Q: What does r²SCAN + T-matrix and Boltzmann transport give for an interstitial sodium atom (Na_i) in 3C-carborundum in No. 216 (defect charge +1, carrier-phonon scattering not included) (remark: this method missed its lab check on dopants that give free carriers; the defect's scattering is probably a little low; may not be converged in the phonon mesh)?
A: The lattice thermal conductivity at 300 K for a defect concentration of 1 × 10¹⁷ cm⁻³ is 504 W m-1 K-1, the kL (300 K, defect conc. 1e18 cm⁻³) is 497 W m-1 K-1, the phonon contribution to the thermal conductivity at 300 K with 1 × 10¹⁹ defects per cm³ is 440 W m-1 K-1, the lattice thermal conductivity at 300 K for a defect concentration of 1 × 10²⁰ cm⁻³ is 277 W m-1 K-1 and the lattice thermal conductivity at 300 K for a defect concentration of 1 × 10²¹ cm⁻³ is 131 W m-1 K-1.